Simulation summary

When cubic NbCoSn in #216 (+0.75% isotropic strain within the (001) plane) is calculated with DFT (PBEsol), the strain energy per atom is 1.896 meV per atom and the mean in-plane stress σ∥ (positive = tensile) is 2.591 GPa.
When hexagonal HfN in #187 is calculated with DFT-LDA, the electronic DOS in a window of about ±0.2 eV centered on the Fermi energy is 0.744 states/eV per atom and the mean Fermi speed is 3.500 10⁵ m/s.